crystal & system & method & remark & result \\
\hline
TaCl5 + CH3CH(CH3)OH → Ta(CH3CH(CH3)O)Cl4 + HCl (protonolysis, gas phase) & - & PW6B95-D3(BJ)//ωB97X-D3(BJ) & the same calculation in ωB97M-V missed its lab check on transition metals' reaction enthalpies & reaction enthalpy at 298 K -38.6 kJ/mol \\
the gas-phase reaction Al(EtCp)I2 → Al(CH3)I2 + cyclo[C(CH2)CHCHCHCH] & - & optB88-vdW//PBE0-D3(BJ) & not checked against measurements & reaction enthalpy at 298 K 130.8 kJ/mol \\
gas-phase reaction Ru(TMM)(CO)2 + NH3 → RuH(NH2)(TMM)(CO)2 & tmm: trimethylenemethane & PBE0-D3(BJ)//ωB97X-D3(BJ) & the same calculation in ωB97M-V missed its lab check on transition metals' reaction enthalpies; a species has a lower, rearranged form & reaction enthalpy at 298 K 87.5 kJ/mol \\
gas-phase reaction InMe2(dmp) + NH3 → InMe(NH2)(dmp) + CH4 & dmp: 3-dimethylaminopropyl & PBE0-D3(BJ) & not checked against measurements & reaction enthalpy at 298 K -37.8 kJ/mol; reaction entropy at 298 K and 1 bar -12 J/(mol K) \\
vapor-phase ligand metathesis of TaF5 with Al(CH3)2Cl giving TaClF4 and Al(CH3)2F & - & PBE0-D3(BJ)//ωB97X-D3(BJ) & not checked against measurements & reaction enthalpy at 298 K 8.2 kJ/mol \\
gas-phase reaction InCl3 + HF → InFCl2 + HCl & - & CCSD(T)//PBE0-D3(BJ) & not checked against measurements & reaction enthalpy at 298 K 57.4 kJ/mol \\
gas-phase reaction MoO2Cl2 + NH3 → MoO2Cl(NH2) + HCl & - & ωB97M-V//PBE0-D3(BJ) & not checked against measurements & reaction enthalpy at 298 K 38.9 kJ/mol; Gibbs energy of reaction at 298 K and 1 bar 39 kJ/mol; Gibbs energy of reaction at 500 K and 1 bar 38 kJ/mol; Gibbs energy of reaction at 700 K and 1 bar 37 kJ/mol \\
gas-phase reaction Ru(C2H5)Cp(CO)2 + SiH(OSiH3)3 → Ru(Si(OSiH3)3)Cp(CO)2 + C2H6 & second reactant: a molecular model of a hydride; surface modeled: silica & ωB97M-V//ωB97X-D3(BJ) & not checked against measurements & reaction enthalpy at 298 K -145.1 kJ/mol; Gibbs energy of reaction at 100 °C and 1 bar -131.7 kJ/mol; Gibbs energy of reaction at 200 °C and 1 bar -127.4 kJ/mol; Gibbs energy of reaction at 300 °C and 1 bar -123.1 kJ/mol; Gibbs energy of reaction at 400 °C and 1 bar -118.5 kJ/mol \\